We ran r2SCAN on the (100) surface of Pd3Te2 (Cmcm) (ending in Pd3Te2 over Pd3Te2) and found that its outward displacement of the outermost Pd atoms relative to the slab centre is -0.46 Å. We ran r2SCAN+rVV10 on rhombohedral perovskite CsGeBr3 (11-20) (outermost layer Br, subsurface CsGeBr) and found that its outward displacement of the outermost Br atoms relative to the slab centre is -0.27 Å. When tetragonal Ga1 La2 Ni4 Sb3 (112) (P-4m2) (outermost layer NiSb, subsurface La2Ni2GaSb) is calculated with r2SCAN, the outward displacement of the outermost Sb atoms relative to the slab centre is 0.08 Å and the outward displacement of the outermost Ni atoms relative to the slab centre is -0.44 Å. When hexagonal Ba5 O10 Ru2 (0001) (P63/mmc) (outermost layer half a plane of O, subsurface Ba) is calculated with r2SCAN, the outward displacement of the outermost O atoms relative to the slab centre is -0.10 Å. When L12 Cu3Al (111) (outermost layer Cu3Al, subsurface Cu3Al) is calculated with r2SCAN, the outward displacement of the outermost Al atoms relative to the slab centre is 0.08 Å and the outward displacement of the outermost Cu atoms relative to the slab centre is -0.04 Å. When the (10-10) surface of LaNiSb (P63/mmc) (ending in NiSb over 2 La) is calculated with r2SCAN, the outward displacement of the outermost Ni atoms relative to the slab centre is -0.44 Å and the outward displacement of the outermost Sb atoms relative to the slab centre is 0.00 Å. When rocksalt PbSe (100) (Fm-3m) (outermost layer PbSe, subsurface PbSe) is calculated with r2SCAN+rVV10, the outward displacement of the outermost Pb atoms relative to the slab centre is -0.10 Å and the outward displacement of the outermost Se atoms relative to the slab centre is -0.05 Å. When the (0001) surface of Rb5InPb8 (R-3m) (ending in half a plane of Rb over Pb) is calculated with r2SCAN, the outward displacement of the outermost Rb atoms relative to the slab centre is -0.91 Å. We ran r2SCAN on cubic Fe2 Si1 Ti1 (110) (Fm-3m) (outermost layer Fe2 Si1 Ti1, subsurface Fe2 Si1 Ti1) and found that its outward displacement of the outermost Fe atoms relative to the slab centre is -0.09 Å, its outward displacement of the outermost Ti atoms relative to the slab centre is 0.08 Å and its outward displacement of the outermost Si atoms relative to the slab centre is -0.02 Å. When cubic B1 Hf3 In1 (111) (Pm-3m) (outermost layer half a plane of B, subsurface Hf3In) is calculated with r2SCAN, the outward displacement of the outermost B atoms relative to the slab centre is -0.07 Å. We ran r2SCAN on orthorhombic Cu2 Lu2 O5 (100) (Pna21) (outermost layer half a plane of O, subsurface Cu, Lu, half a plane of O, O, 2 O, Lu, Cu, Cu, Lu, 2 O, O, 2 O, Lu, Cu, Cu, Lu, 2 O, O, 2 O, Lu, Cu, Cu, Lu, 2 O and O) and found that its outward displacement of the outermost O atoms relative to the slab centre is -0.11 Å. We ran r2SCAN on monoclinic B2 Cu2 S3 Se1 (30-1) (C2) (outermost layer S, subsurface Cu) and found that its outward displacement of the outermost S atoms relative to the slab centre is 0.20 Å. We ran r2SCAN on β-Au2Al (021) (outermost layer Au2Al, subsurface Au) and found that its outward displacement of the outermost Al atoms relative to the slab centre is -0.25 Å. When tetragonal Li1 Pd2 Tl1 (001) (I4/mmm) (outermost layer half a plane of LiTl, subsurface 2 Pd) is calculated with r2SCAN, the outward displacement of the outermost Li atoms relative to the slab centre is -0.21 Å and the outward displacement of the outermost Tl atoms relative to the slab centre is -0.23 Å. When monoclinic Cl7 K1 Mo2 O2 (010) (C2/c) (outermost layer Cl (out of KCl3), subsurface O2Cl2, 2 Mo, 2 Cl, KCl2 (out of KCl3) and KCl3) is calculated with r2SCAN+U+rVV10, the outward displacement of the outermost Cl atoms relative to the slab centre is 0.01 Å. When monoclinic Ca4 N4 Si1 (001) (P21/c) (outermost layer Ca, subsurface N) is calculated with r2SCAN, the outward displacement of the outermost Ca atoms relative to the slab centre is -0.20 Å.